Computed values

gas-phase ligand exchange between RhCl(PF3)2 and AlI3 to form RhI(PF3)2 and AlClI2; ωB97X-D3(BJ); length of the newly formed Rh–I bond in the first product: 2.54 angstrom; first-product Mayer bond order for the newly created Rh–I bond: 0.95; q$_{Hirshfeld}$(Rh) in product 1: 0.08 e
gas-phase protolysis Rh(Me-amd)(CO)2 + HI → RhI(CO)2 + HMe-amd, HMe-amd: N,N'-dimethylacetamidine, Me-amd: N,N'-dimethylacetamidinate; ωB97X-D3(BJ); length of the newly formed Rh–I bond in the first product: 2.53 angstrom; first-product Mayer bond order for the newly created Rh–I bond: 0.92; q$_{Hirshfeld}$(Rh) in product 1: 0.21 e; r_H–N (new bond in product 2): 1.00 angstrom; MBO(H–N) for the new bond in the second product: 0.97
gas-phase ligand-exchange reaction Rh(CH$_{2}$CHCH$_{2}$)$_{3}$ + AlI$_{3}$ → Rh(CH$_{2}$CHCH$_{2}$)$_{2}$I + Al(CH$_{2}$CHCH$_{2}$)I$_{2}$; ωB97X-D3(BJ); length of the newly formed Rh–I bond in the first product: 2.64 angstrom; first-product Mayer bond order for the newly created Rh–I bond: 0.83; q$_{Hirshfeld}$(Rh) in product 1: 0.30 e; r_Al–C (new bond in product 2): 1.95 angstrom; MBO(Al–C) for the new bond in the second product: 1.57; charge on the aluminum centre in the second product by Hirshfeld partitioning: 0.38 e